Simulation summary

1. 1T-LiTiS2 in P-3m1: r2SCAN meta-GGA Weiss temperature θ_W 254 K
2. Co2 F1 O3 in Cmce: r2SCAN+U Weiss temperature θ_W -708 K
3. Ge1 Mo1 O6 Ti1 in P-31c: r2SCAN+U Weiss temperature θ_W -74 K
4. Cl8 Mn1 Pb1 Sn2 in P-1: r2SCAN+U+rVV10 Weiss temperature θ_W -3.4 K